Simulation summary

Sc2Cu2Zn3 in C2/m, (001) surface, ending in half a plane of Zn over Zn by r2SCAN meta-GGA => work function 4.11 eV
Ni7La2 (01-12) in R-3m, No. 166, top layer Ni, then 2 Ni by r2SCAN meta-GGA => work function 3.88 eV
CaMg4Au in Pmma, (101) surface, ending in half a plane of Mg over Ca by r2SCAN meta-GGA => work function 3.21 eV
Rh2SmB2C (112) in I4/mmm, No. 139, top layer B, then SmRh2C by r2SCAN meta-GGA => work function 4.17 eV
MgZr2Ti in P4/mmm, (100) surface, ending in 2 Zr over MgTi by r2SCAN meta-GGA => work function 3.31 eV
IrRhMo2 (010) in Pmm2, No. 25, top layer MoRh, then MoIr by r2SCAN meta-GGA => work function 4.63 eV
Co4Nb4Si7 (101) in I4/mmm, No. 139, top layer NbSi2 (out of NbSi3), then 2 Co by r2SCAN meta-GGA => work function 4.60 eV
LaMnIrGe2 in I-4m2, (001) surface, ending in half a plane of La over Ge by r2SCAN meta-GGA => work function 2.10 eV
Zr5Te6 (11-20) in P-3m1, No. 164, top layer ZrTe2 (out of Zr3Te6), then Zr by r²SCAN+rVV10 => work function 3.96 eV
Cu2USi2 (001) in I4/mmm, No. 139, top layer 2 Cu, then Si by r2SCAN meta-GGA => work function 4.39 eV
Pb3AlZr5 (10-11) in P6_3/mcm, No. 193, top layer Pb, then Zr by r2SCAN meta-GGA => work function 3.86 eV
cubic Laves phase Pt2Eu (100), top layer 2 Pt, then Eu by r2SCAN meta-GGA => work function 4.33 eV